formula; space group; system; method; remark; electron band mass [m_e]
Hf3ZrO8; Amm2; -; DFT (PBEsol); -; 0.84
CuMnO2; P-1; biaxial ε∥ = +3%, (001) plane; DFT (PBEsol); doubtful: the k-points may have missed a band edge, or a crossing of bands; 0.94
zirconium(IV) silicate (ZrSiO4); P-42_1m; at a pressure of 2.5 GPa; DFT (PBE); doubtful; 2.55
Sc2AlBN4; Pm; -; DFT (PBE); doubtful: the gap is so narrow that the bands may be inverted; 0.53
CdGa2GeN4; I-4; biaxial ε∥ = +0.75%, (001) plane; WC; -; 0.12
GeSi3; P3m1; at a pressure of 1 GPa; DFT (PBEsol); doubtful: the gap is so narrow that the bands may be inverted; 0.27
InAl2N3; Cmc2_1; biaxial ε∥ = +1%, (001) plane; GLLB-SC; -; 0.28
WMoS2Se2; Cm; -; GFN1-xTB (tight binding); doubtful: it relaxed to a cell whose proportions differ from the given one's by over 8%; 1.17
HfZrGe2O8; Pmmm; biaxial ε∥ = +2%, (001) plane; DFT (PBEsol); -; 0.22
Al5P4As; I-4; -; DFT (r2SCAN); doubtful; 0.32
HfTi3O8; Pmmm; -; LAK; doubtful; 0.94
MgZnSe2; Cm; -; DFT (PBEsol); -; 0.14
β-zirconium chloronitride; -; biaxial ε∥ = -3%, (0001) plane; DFT (r2SCAN); -; 0.74
Cs4InNbBr12; R-3m; -; DFT (PBE); doubtful; 2.67
γ-calcium orthosilicate; -; biaxial ε∥ = -1.5%, (001) plane; DFT (r2SCAN); -; 0.58
Rb2HgF4; I4/mmm; -; LAK; -; 0.59